Simulation summary

Compound; Space group; System; Theory; Result
In2Ga2SnTe4; C2, No. 5; temperature: 600, bands: hse06, carriers: electrons, doping: 19; phonons at Γ and the response to a field (r²SCAN+rVV10); "DC dielectric constant specified in the AMSET settings 13.7; effective POP energy 18 meV"
KCu2Te2(103) slab; I4/mmm, No. 139; -; r2SCAN meta-GGA; surface formation energy 0.2 J/m^2
tetragonal PdO(101) slab; P42/mmc, No. 131; -; r2SCAN meta-GGA; surface formation energy 1.1 J/m^2
La2ThSi6CN10; Cmm2; -; r2SCAN meta-GGA; net magnetization 0.0 μ_B/atom
InV7O18; R32, No. 155; -; r²SCAN+U; formation energy per atom -2.3 eV per atom
Ni2CuAs3; P63/mcm, No. 193; -; DFT (PBEsol); "calculated density 7.79 g cm⁻³; energy above the lowest-energy combination of other phases 54 meV/atom; DOS(EF) 0.40 per eV per atom"
WSiP3; P-3m1, No. 164; temperature: 300; HSE06+D3; "largest principal value of the lattice thermal conductivity tensor at 300 K (HSE06, phonon BTE) 90.00 W m-1 K-1; average lattice thermal conductivity without isotope scattering at 300 K from the Boltzmann transport equation using HSE06 64.71 W m-1 K-1; HSE06-BTE ratio of four-phonon to total scattering for heat-conducting modes at T = 300 K 6.0 %; Λ50 at 300 K (phonon BTE, HSE06) 166.4 nm; 300 K lattice thermal conductivity (LTC) along a from the Peierls–Boltzmann equation using HSE06 90.00 W m-1 K-1; b-axis lattice thermal conductivity at 300 K (HSE06, phonon BTE) 90.00 W m-1 K-1"
As2S3; P63cm; -; r²SCAN+rVV10; net magnetization 0.0 μ_B/atom
CoGaAs; F-43m, No. 216; -; r2SCAN meta-GGA; bulk modulus B 135 GPa
LiCaTiTaO6; P42/n, No. 86; -; Meep, on r²SCAN with the gap of HSE06; metalens zone efficiency at 365 nm 84 %
CsTlZnSiTe4; Fdd2; -; HSE06 hybrid DFT; "calculated Eg^dir 2.43 eV; calculated band gap with SOC 1.83 eV; calculated density 4.91 g cm⁻³; energy above the lowest-energy combination of other phases 30 meV/atom"
LiMgAg6; Fm-3m, No. 225; v_Ag^0; r²SCAN with the RPA's correction; vacancy formation energy for the most electronegative species with RPA correction 1.03 eV